Simulation summary

With revTPSS, we obtain for an interstitial H atom in HfAl$_{4}$C$_{4}$ [P-3m1] a binding energy for single-H insertion of -0.12 eV, an effective volume of one added hydrogen atom of 1.5 Å^3 and a ΔM$_{tot}$ of the cell on adding one H atom of 0.00 μB.

With DFT (r2SCAN), we obtain for Sr$_{2}$ZnMoO$_{6}$ [P2$_{1}$/c] a theoretical density of 5.78 g/cm^3, an energy above the convex hull of competing phases of 1 meV atom⁻¹ and a cohesive energy (E$_{coh}$) of 5.35 eV per atom.

Calculations on Hg$_{2}$UO$_{4}$ [P-1] (spin-unpolarized) with r2SCAN+rVV10 yield a theoretical density of 10.09 g/cm^3 and a cohesive energy (E$_{coh}$) of 4.68 eV per atom.

Calculations on the (001) facet of HfNb$_{2}$C$_{3}$ [Immm] with DFT (r2SCAN) yield a vacuum work function of 3.44 eV.

Calculations on Li2Ti3O7 [P21/m] with G0W0 from r2SCAN, before the exciton yield a one-shot GW bandgap before subtracting the exciton binding energy of 5.19 eV.

With DFT (r2SCAN), we obtain for the (11-2) facet of Cu$_{2}$P$_{7}$ [C2/m] a γ$_{surf}$ of 0.61 J/m2.

With r2SCAN+rVV10, we obtain for interstitial C in HgCdTe2 [P-4m2] a binding energy for single-C insertion of -4.99 eV, an effective volume of one added carbon atom of -19.5 Å^3 and a ΔM$_{tot}$ of the cell on adding one C atom of 0.00 μB.

Calculations on lithium niobate-type MgGeO$_{3}$ with DFT (r2SCAN) yield a magnetic moment per atom of 0.00 μB per atom.

With DFT (r2SCAN), we obtain for the (113) facet of Ho$_{2}$NiAl$_{8}$ [P4/mmm] (spin-unpolarized) a γ$_{surf}$ of 1.35 J/m2.

Calculations on the (010) surface of Na2ZnGeO4 [Pc] with r2SCAN+rVV10 yield a γ$_{surf}$ of 0.74 J/m2.

Calculations on Sr$_{16}$Co$_{7}$InNb$_{8}$O$_{48}$ [Fm-3m] with r2SCAN+U, without spin-orbit coupling, at 300 K yield a m*$_{DOS}$,e of 2.81 m₀ and a DOS effective mass m$_{d}$* for holes of 13.56 m₀.

Calculations on CaZr(BO$_{3}$)$_{2}$ [R-3] with PBE0 yield a formation enthalpy of -3.06 eV per atom.